{"compound": "BaZn(CO3)F2(10-10)", "space_group": "P6_3/m, No. 176", "system": "terminated by half a plane of Ba, with O beneath", "method": "r²SCAN", "specific surface energy [J/m²]": 0.77}